Computed values

Formula  Symmetry  Case  Theory  Result
Sc2RuPt  Fm-3m  -  PBEsol  compression modulus 161 GPa
Mg$_2$Zn$_3$S$_3$Te$_2$  R3m  -  PBEsol  formation energy -0.8 eV per atom
TaAg$_8$  I4/mmm  P = 2 GPa  r²SCAN  lattice parameter a 10.38 Å; cell parameter along the c axis 2.876 Å; mass density 11.19 g/cm3; nearest-neighbor distance averaged over all atoms 2.829 Å; distance from silver to the closest atom in its first coordination shell 2.816 Å; largest Ag–ligand distance in the first coordination shell 2.876 Å
MgNb$_3$Ir$_2$NiIn$_2$  Amm2  -  HSE06  D(E) averaged from about 0.2 eV below to about 0.2 eV above E$_F$ 0.345 states/eV per atom